1. wet-etch step in which aqueous OH⁻ breaks the Si-H bond of the silicon model cluster SiH(SiH$_{3}$)$_{2}$-H, 1 further explicit water, etchant at 1 mol/L, associative path: ωB97M-V/SMD//B3LYP-D4 (remark: this method missed its lab check; the change with temperature is unreliable; with so few waters the separated reactants lie too high, so the etchant seems too reactive) Gibbs free energy barrier at 80 °C (largest rise from the reactants or any preceding minimum) 48.9 kJ/mol, per-bond log10 TST rate (rate in s⁻¹) for 1 M etchant at T = 80 °C 5.6
2. rutile-phase TiO$_{2}$ doped substitutionally with 1 Be in place of Ti and interstitially with 2 H per 8 formula units, most stable configuration found, cell and ions fully relaxed, P1 symmetry, ideal rutile axes (a ≤ b): r2SCAN+rVV10 (remark: not checked against measurements; the rutile cell is partly reconstructed; undoped rutile TiO2 comes out much too soft; includes local shifts around the defects) mean Ti polar displacement along the a axis 0.010 Å, average polar displacement of Ti along b 0.040 Å, mean Ti polar displacement along the c axis 0.060 Å
3. CaRh$_{6}$As$_{4}$ (space group No. 187), r²SCAN geometry: HSE06 hybrid DFT ρλ along the a axis at constant λ 19.5 ×10⁻¹⁶ Ω m², product of bulk resistivity and electron mean free path for current along c, with constant mean free path 18.2 ×10⁻¹⁶ Ω m², product of bulk resistivity and electron mean free path ρ$_{0λ}$ (constant λ, conductivity averaged over directions) 19.1 ×10⁻¹⁶ Ω m²
4. PbS (space group No. 225), mode I cleavage on (100), separated between two adjacent mixed Pb–S layers, originally 2.99 Å apart: HSE06 on r2SCAN geometries (remark: not checked against measurements; may depend on the slab's thickness) relaxed W$_{sep}$ (1×1 cell, total for the two surfaces) 0.348 J/m^2
5. 3C-SiC (space group No. 216), Ni$_{\mathrm{C}}$, electrically neutral: HSE06 (partly with r2SCAN force constants) + T-matrix and Boltzmann transport (remark: the same calculation in r2SCAN missed its lab check; may not be converged in the phonon mesh; from a small supercell, whose images affect the defect strongly) lattice thermal conductivity κ$_{L}$ (300 K, 1e17 defects/cm³) 533 W m-1 K-1, phononic thermal conductivity at 300 K with 1 × 10¹⁸ defects per cubic centimeter 482 W m-1 K-1, 300 K lattice thermal conductivity at a defect density of 1E19 cm-3 332 W m-1 K-1, lattice thermal conductivity κ$_{L}$ (300 K, 1e20 defects/cm³) 139 W m-1 K-1
6. cubic Y$_{2}$O$_{3}$ (space group No. 206), W$_{\mathrm{Y}}$, 8a site, CN = 6 (O), d$_{avg}$ = 2.28 Å: HSE06 hybrid DFT d$_{min}$(W–O), q = +3 1.94 Å, displacement of W from the lattice site in charge state +3 0.00 Å, d$_{min}$(W–O), q = +2 2.01 Å, displacement of W from the lattice site in charge state +2 0.00 Å, d$_{min}$(W–O), q = +1 2.06 Å, displacement of W from the lattice site in charge state +1 0.00 Å
7. elementary step Al(N(CH$_{3}$)$_{2}$)3Br* → Al(N(CH$_{3}$)$_{2}$)3* + Br* over the Al-terminated (110) surface of γ-TiAl: rev-vdW-DF2 (remark: this method missed its lab check) E$_{TS}$ − E$_{IS}$, with the adsorbed reactant as initial state 0.91 eV
8. clean amorphous InGaZnO$_{4}$ surface, Si atom (bonded to N and 3 C; one of 2 alike) of intact adsorbed SiMe3(NHSiMe3), θ = 0.86 nm⁻²: r2SCAN on r2SCAN+rVV10 geometries (remark: one small patch, and a learned potential made the glass; a bond of the surface opens) ground-state partial charge on Si from Bader analysis 2.83 e, q$_{Bader}$(Si) with the core hole (hole charge included) 1.99 e, adsorbate Bader electron gain in the core-hole state (overstates charge transfer) 0.14, difference between the highest and lowest initial-state Si 2p3/2 shifts of like atoms 0.17 eV
9. monoclinic HfO$_{2}$, Mo$_{\mathrm{i}}$, spin-polarized, total moment 2 μB at charge state +2 and 1 μB at charge state +1, not the lowest-energy structure but a metastable one at charge state +1: HISS (remark: the host also self-traps holes; such values missed their lab check) classical (Franck-Condon) emission energy for radiative hole capture at charge +1 3.36 eV, Franck-Condon photoionization energy for hole release from charge +2 5.25 eV
10. RhSi (space group No. 62), N$_{\mathrm{i}}$ diffusion, parallel to [010], where diffusion is fastest: r2SCAN + harmonic transition-state theory (remark: not checked against measurements) common logarithm of the diffusion constant in m² s⁻¹ at 100 °C -18.3, common logarithm of the diffusion constant in m² s⁻¹ at 400 °C -13.0, common logarithm of the diffusion constant in m² s⁻¹ at 800 °C -10.5, effective activation energy of diffusivity, −k$_{B}$ d(ln D)/d(1/T), at 400 °C 0.89 eV, log10 of the diffusion pre-exponential factor D$_{0}$ (m²/s) at 400 °C -6.4
11. ZB GaAs, B$_{\mathrm{Ga}}$, electrically neutral: r2SCAN meta-GGA B off-site displacement Δr 0.00 Å
12. Ru (0001), bare, reaction Hf(MeCp)2Me(OMe) → C14H19HfO* + H* (by C-H scission; Hf(MeCp)2Me(OMe) = methoxo(methyl)bis(methylcyclopentadienyl)hafnium) at a full inhibitor layer of butylphosphonic acid (bound by BuPO3H2 → PC4H10O3* + ½ H2; 5.7 per nm²), less one molecule per cell,, cell footprint 1.57 nm², gas pressure set to 10 Pa: transition-state theory on r2SCAN+rVV10 (remark: not checked against measurements; a higher saddle may lie on the way; a product has no bond to the surface, and might desorb; an unconfirmed saddle; the reference layer relaxed to a lower form; with estimated vibrations) base-10 logarithm of the per-site net rate in s⁻¹ at 150 °C, assuming no competing reactions -32.3, base-10 logarithm of the per-site net rate in s⁻¹ at 250 °C, assuming no competing reactions -27.0, base-10 logarithm of the per-site net rate in s⁻¹ at 350 °C, assuming no competing reactions -23.4
13. hexagonal MoP, r²SCAN geometry: r2SCAN+SOC + Boltzmann transport with a constant mean free path (remark: the same calculation in r2SCAN missed its lab check; the mean Hall coefficient's sign depends on the scattering that is assumed) weak-field ordinary Hall coefficient at 295 K with the magnetic field along the a axis 1.68 ×10⁻¹⁰ m³/C, low-field ordinary Hall coefficient R$_{H}$ at 295 K for B ∥ c -2.26 ×10⁻¹⁰ m³/C, direction-averaged ordinary low-field Hall coefficient R$_{H}$ at 295 K (negative for electrons) 0.366 ×10⁻¹⁰ m³/C
14. Si$_{4}$O$_{5}$N$_{2}$/Si(001), O atom (bonded to 3 Si at 1.77 to 1.80 Å; 0.2 Å from the defect's centre; 3.6 Å into the amorphous Si4O5N2 from the interface) at an N vacancy (charge +1; 3.7 Å into the amorphous Si4O5N2 from the interface) in a stack: HSE06 ΔSCF (remark: atoms' shifts narrowly missed their lab check; one small model of the interface; atoms move off their sites) change in the same atom's O 1s binding energy on introducing the defect 3.33 eV
15. vacant W site in free-standing monolayer 2H-WS$_{2}$: HSE06 hybrid DFT (remark: such sites, shapes and spins missed their lab check) net spin magnetic moment (q = +1) 1 μB, net spin magnetic moment (q = 0) 0.0 μB, net spin magnetic moment (q = -1) 1 μB
16. (2×1) Si(100) with H on every dimer atom, one each, plus 1.7 adsorbed HF per nm², simulation cell with a 1.18 nm² cross-section parallel to the surface: rev-vdW-DF2//r2SCAN+rVV10 (remark: a rebuilt layer, which a real surface needn't reach; r2SCAN+rVV10 missed its lab check on level shifts) vacuum level shift relative to the unmodified surface, referenced to the electrostatic potential deep in the slab 0.21 eV
17. layer-ordered Zr-doped m-HfO$_{2}$ (P21/c, 25% of cations, consecutive cation planes filled in turn normal to the polar phase's a direction), supercell of Hf$_{24}$Zr$_{8}$O$_{64}$, σ$_{ij}$ = 0 for all components: r2SCAN+rVV10 effective CN of Zr 6.7, mean Zr bond length 2.139 Å, effective CN of Hf 6.7, mean Hf bond length 2.127 Å, effective CN of O 3.4, mean O bond length 2.131 Å
18. splitting of Co(CH$_{2}$CHCH$_{2}$)(CO)* into co-products Co(CO)* and CH$_{2}$CHCH$_{2}$* on the (0001) face of cobalt: rev-vdW-DF2 (remark: this method puts whole depositions too far uphill) energy change of the surface reaction, each species adsorbed on its own -0.02 eV
19. bare Rh(111), C atom (in C4H4S; bonded to H, C and S, and to Rh of the surface) of reacted thiophene (rearranged), coverage 1.01 per nm²: r2SCAN ΔSCF on r2SCAN+rVV10 geometries (remark: not checked against measurements; other products may be lower) core-level C 1s binding-energy shift (relative to C bonded to H, C and S in gaseous thiophene, after adding the adsorbate-free surface's work function) -1.50 eV, initial-state part of the C 1s shift (relative to C bonded to H, C and S in gaseous thiophene, after adding the adsorbate-free surface's work function) 1.50 eV, final-state (screening) part of the C 1s shift (relative to C bonded to H, C and S in gaseous thiophene, after adding the adsorbate-free surface's work function) -3.00 eV
20. Si$_{2}$N$_{2}$O (space group No. 36), V$_{\mathrm{Si}}$-O$_{\mathrm{N}}$ complex, lowest-energy structure taken separately for each charge: HSE06 hybrid DFT (remark: not checked against measurements) transition level ε(0/1−) measured from the VBM 1.97 eV, pressure derivative of the (0/-1) level position above the valence-band maximum 11 meV/GPa, pressure coefficient of E$_{C}$ − ε(0/-1) 46 meV/GPa
21. CH3OH adsorbed on Si-terminated NiSi2(111): detailed balance with unit sticking on rev-vdW-DF2 (remark: this method missed its lab check on binding energies) log10 of the rate constant for desorption in s⁻¹ at 200 °C 11.6, log10 of the rate constant for desorption in s⁻¹ at 300 °C 12.3, log10 of the rate constant for desorption in s⁻¹ at 400 °C 12.8
22. amorphous Al2O3, one Ar atom: PBE0-D3(BJ) on r2SCAN+rVV10 geometries (remark: not checked against measurements; a learned potential made the glass; in some cells the gas only turns or shifts at the saddle, or a lower path may be missing) median permeation barrier over 5 cells (highest point on the lowest-barrier path through the glass, relative to the free gas) 4.92 eV
23. β-Ga$_{2}$O$_{3}$ (C2/m) with 2.78% H occupancy of the O sublattice (N_H = 1.6×10²¹ cm⁻³), uncharged dopants in a regular array, each next to 3 gallium atoms (1 in tetrahedral positions), r2SCAN lattice as before doping, mirror-only site symmetry, SOC ignored: HSE06 on r2SCAN geometries (remark: this method missed its lab check; another form is close in energy, and other methods may prefer it) calculated change in the gap between the host-like VBM and CBM on doping 0.075 eV
24. bare WC(0001), ending in W, reaction MoOCl4 → MoOCl3* + Cl*, cell footprint 0.88 nm²: rev-vdW-DF2//r2SCAN+rVV10 (remark: not checked against measurements) reaction energy from the separated reactants to the adsorbed products -5.96 eV
25. individual Cu ad-atom on Cu(111) whose topmost layer has one in four atoms replaced by Co: transition-state theory on RPBE with PBEsol's prefactor (remark: not checked against measurements; the added element's arrangement is assumed) single-path hopping rate in the most favourable direction at 25 °C 1.8e+10 s⁻¹, single-path hopping rate in the most favourable direction at 100 °C 4.6e+10 s⁻¹
26. amorphous ternary oxide containing gallium and zinc in a mole ratio of 2 to 1, Ga atom (neighbours O at 1.83, 1.87, 1.89 and 1.96 Å; nearest metal Zn at 2.76 Å; 1.63 Å from the defect) at an O vacancy (charge +1; the missing O was bonded to 3 Ga; nearest metals Ga at 1.6 Å, Ga at 1.8 Å, Ga at 1.9 Å, Ga at 3.3 Å and Zn at 3.5 Å): HSE06 on r2SCAN geometries (remark: a learned potential made the glass; it may ionize in a larger cell; this form is never the stable one in HSE06) s-projected atomic spin population (PAW sphere) 0.025 electrons, p-projected spin density integrated over the atomic PAW sphere 0.026 electrons, n$_{d}$↑ − n$_{d}$↓ in the atom's PAW sphere 0.010 electrons
27. RhAl-on-RhAl(110) thermal ALD (Al/Rh-terminated starting surface, Rh(CH$_{2}$CHCH$_{2}$)(CO)$_{2}$ pulse, then Al(CH$_{3}$)$_{2}$Cl pulse, then H$_{2}$ pulse), doses: 10 Pa for 2 s then 100 Pa for 10 s then 100 Pa for 10 s, with 5 s purges: a mean-field microkinetic model on r2SCAN+rVV10//rev-vdW-DF2 (worse than guessing on published processes) (remark: this model missed its lab check; the model has no sink for the precursor's carbon, so any that stays limits growth; self-limited growth, off the film's composition, with solid C favoured) net Al gain per ALD cycle at a substrate temperature of 100 °C 0.42 atoms/nm², net Rh gain per ALD cycle at a substrate temperature of 100 °C 3.0 atoms/nm²
28. pristine (100) surface of TiN, reaction Mo(cht)(CO)3 → C10H7MoO3* + H* (by C-H scission, on the surface's metal atoms; Mo(cht)(CO)3 = tricarbonyl(cycloheptatriene)molybdenum) at a full inhibitor layer of butylphosphonic acid (bound by BuPO3H2 → PC4H10O3* + ½ H2; 5.6 per nm²), less one molecule per cell,, cell footprint 1.78 nm², gas pressure set to 10 Pa: transition-state theory on rev-vdW-DF2//r2SCAN+rVV10 (remark: not checked against measurements; from a constrained structure, not a true saddle; its electronic state is in doubt; with estimated vibrations) log10 of the surface reaction rate constant relative to the adsorbed state, k in s⁻¹, T = 250 °C -32.4
29. LiRhAl$_{2}$ (space group No. 225): TASK (remark: not checked against measurements) ρ₀λ product (constant mean free path approximation) 8.38 ×10⁻¹⁶ Ω m²
30. gas-phase dissociative electron attachment e⁻ + Zr(MeCp)(OMe) → Zr(MeCp)⁻ + OCH3: ωB97M-V//ωB97X-D3(BJ) (remark: not checked against measurements; spin-contaminated) minimum energy thermochemically required for the reaction at 0 K 4.53 eV
31. product complex of the gas-phase protolysis Rh(acac)(cod) + HCl → Rh(cod)Cl + Hacac, singlet; Hacac: acetylacetone (enol), acac: acetylacetonate, cod: 1,5-cyclooctadiene: ωB97X-D3(BJ) entropy difference ΔS vs. free reactants (298 K, 1 bar) -132.7 J/(mol K), net Hirshfeld charge on the first reactant moiety 0.25 e
32. gaseous Co(CO)2(NO)(NCMe), name: (acetonitrile)dicarbonyl(nitrosyl)cobalt: binary-encounter-Bethe (BEB) theory on Hartree-Fock orbitals with an ωB97M-V threshold (remark: not checked against measurements; its ionization threshold is unsure; Hartree-Fock's electronic state may differ from DFT's; spin-contaminated) total electron ionization (EI) cross-section maximum 15.8 Å², energy of the electron-impact ionisation cross-section maximum 100 eV